Calculated properties

Q: What does DFT-r2SCAN give for ordered Ge<sub>0.5</sub>Si<sub>0.5</sub>O<sub>2</sub> [P2<sub>1</sub>] (pressure: 2 GPa) (remark: doubtful)?
A: The harmonic average of the effective mass of holes over crystal directions is 3.360 m0.

Q: What does DFT-PBE give for RbZn2BO3Br2 [R32]?
A: The harmonic average of the effective mass of holes over crystal directions is 2.143 m0.

Task: estimate the r²SCAN+rVV10 result for a nanosheet of Bi<sub>5</sub>SbTe<sub>9</sub> (isotropic in-plane strain of -1%).
Answer: harmonic average of the effective mass of holes over crystal directions 1.062 m0

Task: estimate the optB88-vdW result for ordered GaTe₀.₂₅Se₀.₂₅S₀.₅ [No. 156].
Answer: harmonic average of the effective mass of holes over crystal directions 0.255 m0

Task: estimate the PBE+D3(BJ) result for beta-hafnium nitride iodide.
Answer: harmonic average of the effective mass of holes over crystal directions 0.537 m0

Q: What does DFT-PBEsol give for InGaAl₂P₄ (indium gallium aluminum phosphide) [R3m, rhombohedral] (uniaxially strained by +0.75% along [0001])?
A: The harmonic average of the effective mass of holes over crystal directions is 0.343 m0, the strain energy per atom is 0.501 meV atom⁻¹ and the uniaxial stress σ (positive in tension) is 1.042 GPa.

Task: estimate the AM05 result for GeSi4C5 [I-4] (on the lattice of SnSi4C5).
Answer: harmonic average of the effective mass of holes over crystal directions 0.452 m0

Task: estimate the DFT-PBEsol result for 2H-CuGaO2 [P63/mmc] (remark: doubtful).
Answer: harmonic average of the effective mass of holes over crystal directions 3.354 m0

Q: What does rSCAN give for B<sub>2</sub>NP [Cmm2]?
A: The harmonic average of the effective mass of holes over crystal directions is 0.479 m0.

Q: What does r²SCAN+rVV10 give for SnGeS2 [Pmn21]?
A: The harmonic average of the effective mass of holes over crystal directions is 0.321 m0.

Q: What does revTPSS give for KLaZr2O6 [I-42m] (+1.6% biaxial strain in the (001) plane)?
A: The harmonic average of the effective mass of holes over crystal directions is 1.338 m0.

Q: What does DFT-r2SCAN give for Sr<sub>2</sub>HfSnO<sub>6</sub> [I4/m] (uniaxial strain ∥ [110]: -1%) (remark: doubtful)?
A: The harmonic average of the effective mass of holes over crystal directions is 2.106 m0.

Task: estimate the DFT-r2SCAN result for 8H-ZnS [P63mc].
Answer: harmonic average of the effective mass of holes over crystal directions 0.440 m0
As measured, ZnS (wurtzite, P63mc) has a hole mass of 0.6 m_e.

Task: estimate the DFT-PBE result for ZrHf<sub>2</sub>N<sub>4</sub> [R3m].
Answer: harmonic average of the effective mass of holes over crystal directions 0.633 m0

Task: estimate the DFT-r2SCAN result for a nanosheet of Hf<sub>3</sub>S<sub>4</sub>Se<sub>2</sub>.
Answer: harmonic average of the effective mass of holes over crystal directions 0.238 m0

Q: What does DFT-r2SCAN give for KTlBr<sub>2</sub> [P-3m1]?
A: The harmonic average of the effective mass of holes over crystal directions is 1.149 m0, the arithmetic mean of the Voigt and Reuss shear moduli is 6.84 GPa, the polycrystalline Young's modulus (Hill) is 18.16 GPa, the elastic constant C<sub>11</sub> is 22.16 GPa and the elastic constant C<sub>12</sub> is 14.35 GPa.

Task: estimate the DFT-PBE result for Mg2Zn2SeTe3 [Fmm2].
Answer: harmonic average of the effective mass of holes over crystal directions 0.325 m0

Task: estimate the r²SCAN+D3(BJ) result for PbHgTe<sub>2</sub> [R3m] (under biaxial strain of +2.4% in the (0001) plane).
Answer: harmonic average of the effective mass of holes over crystal directions 0.460 m0, strain energy per atom 7.668 meV atom⁻¹ and direction-averaged in-plane stress σ<sub>ip</sub> (positive for tension) 1.324 GPa

Task: estimate the DFT-PBE result for Na2Li3F5 [I4/mmm] (+3% biaxial strain in the (001) plane) (remark: doubtful).
Answer: harmonic average of the effective mass of holes over crystal directions 3.768 m0

Task: estimate the DFT-PBEsol result for MgZnSc4O8 [F-43m].
Answer: harmonic average of the effective mass of holes over crystal directions 1.066 m0

Task: estimate the DFT-PBE result for MnGeO<sub>4</sub> [Cmmm] (+2% biaxial strain in (001), no Poisson relaxation) (remark: doubtful: the gap is so narrow that the bands may be inverted).
Answer: harmonic average of the effective mass of holes over crystal directions 1.603 m0

Q: What does DFT-PBEsol give for ordered CdS<sub>0.625</sub>Se<sub>0.375</sub> [P3m1]?
A: The harmonic average of the effective mass of holes over crystal directions is 0.249 m0.

Task: estimate the r²SCAN+rVV10 result for ZrSn<sub>3</sub>S<sub>8</sub> [C2/m].
Answer: harmonic average of the effective mass of holes over crystal directions 0.637 m0

Task: estimate the RPBE result for orthorhombic SiS2 [Ibam].
Answer: harmonic average of the effective mass of holes over crystal directions 1.564 m0

Task: estimate the DFT-PBE result for Na<sub>2</sub>TaNbO<sub>6</sub> [R3] (under biaxial strain of +1.5% in the (0001) plane) (remark: doubtful).
Answer: harmonic average of the effective mass of holes over crystal directions 2.866 m0

Q: What does MS2 give for Al<sub>5</sub>GaN<sub>6</sub> [P4/mmm] (remark: doubtful)?
A: The harmonic average of the effective mass of holes over crystal directions is 0.573 m0.

Task: estimate the DFT-PBEsol result for SiO2 [Fddd] (-0.5% uniaxial strain along [100]).
Answer: harmonic average of the effective mass of holes over crystal directions 2.381 m0, strain energy per atom 0.169 meV atom⁻¹ and uniaxial stress σ (positive in tension) -0.606 GPa

Q: What does rev-vdW-DF2 give for PbMgSe<sub>2</sub> [R3m]?
A: The harmonic average of the effective mass of holes over crystal directions is 0.886 m0.

Task: estimate the DFT-PBE result for Ca2TiSnO6 [P4/mmm].
Answer: harmonic average of the effective mass of holes over crystal directions 1.213 m0

Q: What does RPBE give for AsTaO<sub>4</sub> [Cmmm] (pressure: 4.5 GPa)?
A: The harmonic average of the effective mass of holes over crystal directions is 1.636 m0.

Task: estimate the MS2 result for Sb₄S₂TeSeI₄ [No. 6].
Answer: harmonic average of the effective mass of holes over crystal directions 1.668 m0

Task: estimate the DFT-r2SCAN result for scheelite hafnium germanate (sheared by +2.25% between the [100] and [001] axes) (remark: doubtful).
Answer: harmonic average of the effective mass of holes over crystal directions 1.411 m0